First-principles data

Formula	Symmetry	Functional	Mass density [g/cm3]	Energy above the lowest-energy combination of other phases [meV/atom]	Cohesive energy of the solid [eV atom⁻¹]	Density of states at the Fermi level [per eV per atom]
Zr₅Ir₃B	#193	DFT (r2SCAN)	10.87	144	6.97	1.01